Calculated properties

| Crystal | Symmetry | Case | Method | Result | lab value |
|---|---|---|---|---|---|
| Si3CGe2 | Cm, No. 8 | - | SCAN | calculated band gap 0.00 eV | - |
| ordered Cd0.5Zn0.5Cl2 | - | 2D sheet, +2% biaxial strain in its plane | PBE | lowest optical phonon at the zone centre (negative if imaginary) 53.33 cm⁻¹ | - |
| Li2TaNbS6 | R3, No. 146 | - | PBEsol0 | calculated smallest direct gap 2.158 eV | - |
| LaPd5 | P6/mmm, No. 191 | - | WC | density of states within about 0.2 eV of the Fermi level 0.834 states/eV per atom | - |
| Ba2NbTiO6 | P4/mmm, No. 123 | +2.25% shear strain between [100] and [001] | PBE | density of states within about 0.2 eV of the Fermi level 0.221 states/eV per atom | - |
| TaNb2VC2 | Cm | +2.4% uniaxial strain along [100] | PBE | volume 13.5 Å³ per atom | - |
| GeSnO3 | Pm-3m, No. 221 | on the lattice of GeTiO3 | vdW-DF-cx | shear modulus (Hill average) 103.3 GPa; Young's modulus (Hill average) 276.9 GPa; elastic constant C11 540.6 GPa; elastic constant C12 163.1 GPa; elastic constant C44 67.37 GPa | - |
| boron phosphide | P63/mmc, No. 194 | +0.5% uniaxial strain along [1-100] | LDA | energy relative to the unstrained cell 0.431 meV/atom; uniaxial stress, positive in tension 1.959 GPa | - |
| ordered SnS0.2Te0.8 | I4/mmm, No. 139 | - | vdW-DF-C09 | volume 30.6 Å³ per atom | - |
| NaP2BiSe6 | P21, No. 4 | -0.5% biaxial strain in the (001) plane | PBE | volume 26.7 Å³ per atom | - |
| monoclinic GaAlO3 | - | +1.5% uniaxial strain along [010] | PBE | mean electron effective mass 0.30 electron masses | - |
| ordered Ta0.2Nb0.8C | P-6m2, No. 187 | - | PET-OMAD-S (machine-learned potential) | shear modulus (Hill average) 114.8 GPa; Young's modulus (Hill average) 300.5 GPa; elastic constant C11 428.3 GPa; elastic constant C12 148.7 GPa; elastic constant C13 158.2 GPa; elastic constant C33 606.7 GPa | - |
| TiNbMo2 | Imm2, No. 44 | +1.6% biaxial strain in the (001) plane | PBEsol | longest distance from Ti to its first shell of neighbours 3.207 Å; strain normal to the (001) plane -1.789 % | - |
| MgZr2N3Br | P4/mmm, No. 123 | - | PBEsol | bulk modulus 147 GPa | - |
| ordered CdS0.5Se0.5 | P3m1, No. 156 | - | PBEsol+D3 | volume 26.1 Å³ per atom | - |
| InOH | Fddd, No. 70 | - | PBE | density 5.915 g/cm³; mean distance to the nearest neighbour 2.051 Å; lattice constant a 7.534 Å; lattice constant b 7.801 Å; lattice constant c 10.07 Å; mean distance from the H site to its 2 nearest neighbours 1.973 Å | - |
| WCoAl10 | R-3, No. 148 | - | PET-OMat-S (machine-learned potential) | elastic constant C44 58.10 GPa | - |
| Ga3Al2InN3P3 | P31m | - | PBE | lowest optical phonon at the zone centre (negative if imaginary) 87.45 cm⁻¹ | - |
| AlGaHfMoO8 | Cm, No. 8 | - | GLLB-SC | calculated smallest direct gap 3.511 eV | - |
| CdSnGa4O8 | F-43m, No. 216 | - | MACE-MPA-0 (machine-learned potential) | formation energy -1.71 eV per atom | - |
| MgZnSSe | P3m1, No. 156 | at 3 GPa | GLLB-SC | mean electron effective mass 0.22 electron masses | - |
| calcium sulphide | Fm-3m, No. 225 | on the lattice of SrS | LAK | calculated smallest direct gap 4.003 eV | unstrained CaS (NaCl structure, Fm-3m): smallest direct gap 5.34 eV (2 K, at X) |
| ordered Sc0.875Al0.125N | Cmmm, No. 65 | - | LDA | lattice constant a 6.208 Å; lattice constant b 17.59 Å; lattice constant c 3.109 Å; density 4.440 g/cm³; mean distance to the nearest neighbour 2.168 Å | - |
| Fe2VF9 | P-3m1, No. 164 | - | r2SCAN | largest spin moment on one atom 4.220 μB | - |